- pristine α-Al$_{2}$O$_{3}$(0001), ordered monolayer of the phosphonic acid C12H27O3P (R-PO(OH)2 → RPO3H* + H*, R = dodecyl, H* on a surface anion), molecular coverage 3.41 nm⁻², 2 per periodic cell: rev-vdW-DF2 (remark: this kind of calculation missed its lab check; protons moved, so the layer isn't quite the equation's product; includes a rearrangement of the surface) film thickness from the topmost atom of the uncoated substrate to the topmost atom of the monolayer, ignoring hydrogen 12.7 Å
- ($\bar{1}$11) face of bare monoclinic ZrO$_{2}$, ordered monolayer of the phosphonic acid C8H19O3P (R-PO(OH)2 → RPO3H* + H*, R = octyl, H* on a surface anion), molecular coverage 2.25 nm⁻², 1 per periodic cell: rev-vdW-DF2 (remark: this kind of calculation missed its lab check; protons moved, so the layer isn't quite the equation's product) film thickness from the topmost atom of the uncoated substrate to the topmost atom of the monolayer, ignoring hydrogen 6.4 Å
- clean Cu(100) single-crystal surface, ordered monolayer of the phosphonic acid C4H11O3P (R-PO(OH)2 → RPO3* + H2, R = butyl), molecular coverage 4.51 nm⁻², 2 per periodic cell: rev-vdW-DF2 (remark: this kind of calculation missed its lab check) film thickness from the topmost atom of the uncoated substrate to the topmost atom of the monolayer, ignoring hydrogen 6.8 Å
- ($\bar{1}$11) face of bare monoclinic HfO$_{2}$, ordered monolayer of the thiol C11H22S (R-SH → RS* + H*, R = undec-10-enyl, H* on a surface anion), molecular coverage 2.29 nm⁻², 1 per periodic cell: rev-vdW-DF2 (remark: this kind of calculation missed its lab check) film thickness from the topmost atom of the uncoated substrate to the topmost atom of the monolayer, ignoring hydrogen 6.3 Å